First-principles data

Task: estimate the r2SCAN+rVV10 result for a Pca2_1 Hf0.5Zr0.5O2 (100) slab in vacuum (6 cation layers) (c-polar, plane-by-plane Hf–Zr alternation, 1×(3O→2N) at each face per 26 Å² surface cell) (remark: not checked against measurements).
Answer: polar displacement of the cations relative to the anions in the film's middle (toward the positive face) 0.007 Å